{"formula": "CaMgCu2As2", "sg": "P-3m1", "xc": "derived from HSE06 under pressure (with r2SCAN's cells and pressures)", "reduction in Eg,dir − Eg (HSE06) for a 1% increase in volume [meV]": 55}